First-principles data

Ac₂TiO₅ in P2₁/c, vacancy on the oxygen sublattice by the study of a defect (r2SCAN, against HSE06's band edges) → energy to form one oxygen vacancy in the most reducing (O-poor) limit, with the Fermi level at the centre of the band gap -1.40 eV